| compound | case | theory | remark | result |
|---|---|---|---|---|
| InP | vacancy–nitrogen complex (Va_P–N_P), most stable configuration of each charge state | DFT (r2SCAN) | - | V_rel (q = +3, EF = VBM) 3.4 Å³; relaxation volume for q = +3, EF at the CBM 44.5 Å³; min. slope of formation energy vs. (001) biaxial tensile strain across orientational variants of the defect, q = +3, EF = VBM -49 meV/%; maximum dE_f/dε over defect orientations for biaxial tensile strain in the (001) plane, q = +3, EF at the VBM 5 meV/%; lowest slope of formation energy vs. tensile strain among defect orientations, uniaxial stress along [110], charge +3, Fermi level at the valence band maximum -44 meV/%; formation energy change per unit tensile strain under [110] uniaxial stress, highest value over orientations, q = +3, EF at the valence band maximum 3 meV/% |
| a-SiOₓ (x = 1.5, Si₄₄O₆₆ model) | reaction Si-O + HCl → Si-Cl + H-O of one molecule with one Si-O bond, single representative bond, d(Si–O) = 1.63 Å, ∠Si–O–Si = 146°, attacked Si bonded to 3 O + 1 Si, leaving O to 2 Si | r²SCAN+rVV10 | the glass is a bond-switching model; the attacked bond doesn't fully break | calculated HOMO–LUMO gap of the transition-state cell at Γ 2.79 eV; calculated zone-centre energy gap of the cell at the product geometry 2.91 eV |